Within LAK ΔSCF on r2SCAN geometries, a Ga atom (with a share of the trapped electrons; neighbours O at 1.85, 1.85 and 2.19 Å; nearest metal Zn at 2.39 Å; 2.82 Å from the defect) at interstitial H (charge -1; as a hydroxyl; nearest metals Ga at 2.5 Å, Zn at 2.5 Å, Ga at 2.5 Å, Ga at 2.7 Å and Ga at 2.8 Å) in amorphous Ga-Zn oxide (Ga:Zn = 2:1) (remark: not checked against measurements; a learned potential made the glass; metals trap two of the electrons; without the cell's charged background, about 0.2 eV higher per unit of positive charge) is found to have a Ga 2p core-level binding energy shift relative to the Ga average in the defect-free film of -0.38 eV.